Computed values

K2VBr4 (Cmmm); r²SCAN+U+rVV10; magnetic moment on the vanadium atom 2.62 μB
H8La2Yb (No. 71); DFT (r2SCAN); magnetic moment on the ytterbium atom 0.13 μB
In3Pd2Rh (No. 123); DFT (r2SCAN); magnetic moment on the rhodium atom 0.13 μB
CeCs3S6Y2 (No. 12); r²SCAN+rVV10; magnetic moment on the cerium atom 0.99 μB
FePd4Cu3 (C2/m); DFT (r2SCAN); magnetic moment on the iron atom 3.38 μB
GeNiRuV (No. 119); DFT (r2SCAN); magnetic moment on the vanadium atom 0.67 μB; magnetic moment on the nickel atom 0.29 μB; magnetic moment on the ruthenium atom -0.04 μB
CdF6Li2Mn (No. 146); r²SCAN+U; magnetic moment on the manganese atom 4.24 μB
BiO8OsY2 (No. 65); DFT (r2SCAN); magnetic moment on the osmium atom 0.40 μB
Li4CoCrO6 (C2); r²SCAN+U; magnetic moment on the cobalt atom 1.04 μB; magnetic moment on the chromium atom 1.64 μB
K3PaSc2Te6 (No. 12); r²SCAN+rVV10; magnetic moment on the scandium atom 0.18 μB; magnetic moment on the protactinium atom 1.30 μB
Cr3O16RuSr8 (No. 97); r²SCAN+U; magnetic moment on the ruthenium atom -1.41 μB
Ga4Ni4Y3 (No. 217); DFT (r2SCAN); magnetic moment on the yttrium atom 0.08 μB; magnetic moment on the nickel atom 0.30 μB